SrTa4O11 (P6322), Ir substituting for Ta (site 2 of 2), 1 in 8 / r2SCAN+rVV10 / substitution energy: 8.78 eV
monoclinic BiLaLi2Se4 (P2/m), Sb_Se center (next to 2 Bi, 1 La and 3 Li), substituted fraction x = 1/16 / PET-OMat-S (machine-learned potential) / substitution energy: 2.08 eV
cubic copper nitride (Cu3N) (Pm-3m), Sc_Cu center, substituted fraction x = 1/24 / DFT (r2SCAN) (remark: doubtful) / substitution energy: -0.98 eV
C15 Co2Ti, Mo_Co center, substituted fraction x = 1/16 / DFT (LDA) (remark: doubtful: it includes the strain energy of another functional's geometry) / substitution energy: 0.85 eV
tetragonal IrPtSn4 (P4/mmm), Cu_Ir center, substituted fraction x = 1/4 / DFT-PBEsol / substitution energy: 1.27 eV
CrIr8 (I4/mmm), Au substituting for Ir (next to 1 Cr and 11 Ir), 1 in 24 / vdW-DF2 (remark: doubtful: it includes the strain energy of another functional's geometry) / substitution energy: 1.13 eV
hexagonal GeN2Sc3 (P6_3/mmc), C_N center, substituted fraction x = 1/12 / SCAN+rVV10 (remark: doubtful: it includes the strain energy of another functional's geometry) / substitution energy: 2.88 eV
Pt3Bi4Te2 (P31m), Br substituting for Te, 1 in 6 / DFT-PBEsol / substitution energy: 0.22 eV
orthorhombic titanium monosilicide (TiSi) (Cmmm), Nb_Ti center, substituted fraction x = 1/16 / SevenNet-l3i5 (machine-learned potential) / substitution energy: 0.55 eV
ScTa2Al4 (I4/mmm), W substituting for Sc, 1 in 4 / DFT-PBEsol / substitution energy: 2.70 eV
CaCoGa4 (P21/m), Ir substituting for Co, 1 in 4 / WC (remark: doubtful: it includes the strain energy of another functional's geometry) / substitution energy: -0.57 eV
double perovskite Sr2AlTaO6 (Fm-3m), Sb substituting for Al, 1 in 4 / DFT (LDA) (remark: doubtful: it includes the strain energy of another functional's geometry) / substitution energy: 7.56 eV
hexagonal Al5Ba5Si (P-6m2), Sr_Ba center (5-fold site), substituted fraction x = 1/15 / DFT (r2SCAN) / substitution energy: -0.02 eV
orthorhombic BaIn4Ir (Pmma), Ga_In center (next to 2 Ir), substituted fraction x = 1/16 / r2SCAN+SOC (remark: doubtful: it includes the strain energy of another functional's geometry) / substitution energy: -0.33 eV
1T-zirconium ditelluride, Ru_Zr center, substituted fraction x = 1/9 / rVV10 / substitution energy: 2.84 eV
chalcopyrite silver indium telluride, Rh_Ag center, substituted fraction x = 1/10 / MACE-MPA-0 (machine-learned potential) / substitution energy: 0.78 eV